Compound & Symmetry & Case & Theory & Remark & Result \\
\hline
Si-I & - & osmium at an interstitial site, charge-state-specific ground-state geometry & DD-r2SCAN & - & triply degenerate eigenvalue of the elastic dipole tensor (q = +2, EF = Ev, > 0 for dilatation of the crystal) 1.4 eV \\
Ga adatom on free-standing graphene with a H-passivated six-atom pore (one ring missing), one H on each of the 6 rim atoms & - & at its adsorption site & r2SCAN+rVV10 & this method missed its lab check & atom–sheet distance, measured from the sheet's mid-plane 2.02 angstrom \\
gas-phase dissociative ionization e⁻ + IrCp(C2H4) → Ir(C2H4) + Cp⁺ + 2 e⁻ & - & - & CCSD(T)//ωB97X-D3(BJ) & not checked against measurements & 0 K thermochemical limit for the reaction 12.35 eV \\
bixbyite In2O3 & Ia-3 & S on O's site, net spin 1 μB at charge +1 and 0 μB at charge 0 & HISS + one-dimensional multiphonon theory with HSE06 coupling & one charge is never the lowest (negative U); other routes probably dominate; such values missed their lab check badly, and real capture can be far faster & σn(T = 300 K) for direct multiphonon capture of an electron at a defect of charge +1 2.4e-15 cm² \\